Computed values

diamond cubic Si [Fd-3m, no. 227], (Al_Si + Au_Si) complex, charge +1, spin 1/2, about Cs symmetry, nucleus: Si with 4 Si at 2.33 to 2.36 Å, 6.17 Å from the atom with the most spin, mean of 2 alike
functional: DD-PBE0 on HSE06 geometries
atomic spin population (Voronoi partitioning): 0.027 electrons

4H-SiC [P63mc], Ti on Si's site next to a vacancy of C, 4H polytype, charge -1, spin 1/2, on the hexagonal site of C and the quasi-cubic site of Si, about Cs symmetry, nucleus: Si with 3 C at 1.90 to 1.91 Å and 1 Ti at 2.63 Å, 2.63 Å from the atom with the most spin
functional: DD-PBE0 on HSE06 geometries
atomic spin population (Voronoi partitioning): 0.017 electrons